Computed values

compound, space group, case, functional, remark, result
4H-silicon carbide, -, "carbon divacancy (V_C–V_C), 4H phase, q = -2, C lattice site with 4 C–Si distances of 1.89 Å", r²SCAN, such values missed their lab check, "initial-state ΔBE(C 1s) w.r.t. perfect crystal (one atom at r = 2.6 Å from defect center, 3rd highest value of 3 site types at this r) -0.91 eV; C 1s BE shift vs. defect-free bulk in the initial-state approximation (single atom 2.6 Å from the defect centre, 2nd highest in value of 3 environments at this distance) -0.82 eV; carbon 1s initial-state core-level shift (CLS) in binding energy with respect to the pristine crystal, for the one atom with the highest value among 3 inequivalent types 2.6 Å from the center of the defect -0.68 eV; C 1s XPS binding energy shift from the pristine host (initial-state approximation, one atom 2.8 Å away from the defect center) -1.03 eV; initial-state C 1s BE shift vs. pristine bulk (one atom at 3.4 Å from the defect center, lower-valued of 2 distinct environments there) -0.68 eV; initial-state C 1s core-level shift (CLS, binding-energy scale) from pristine bulk for one atom in the shell 3.4 Å from the defect center, higher in value of the shell's 2 site classes -0.37 eV"
cubic carbon, "Fd-3m, cubic", "H–C complex (H_i–C_i), q = +1", r²SCAN, such values missed their lab check, "C 1s XPS binding energy shift from the pristine host (initial-state approximation, one atom 3.3 Å away from the defect center) 1.10 eV; C 1s XPS binding energy shift from the pristine host (initial-state approximation, one atom 3.5 Å away from the defect center) 1.06 eV"